Computed values

formula; symmetry; theory; remark; E_form [eV atom⁻¹]
Mg2Co2Ga; Immm; PET-OMat-S (machine-learned potential); -; -0.08
CsSnS₃; No. 2; HSE06 hybrid DFT; doubtful: it includes the strain energy of another functional's geometry; -0.77